Simulation summary

According to DD-r2SCANH with spin-orbit coupling, LuTeF [Pnma] has a theoretical Eg of 2.88 eV.

At the r2SCAN level, Ca2YGe2Si2 [P42/nmc] shows a net spin moment of 0.06 μ_B/atom.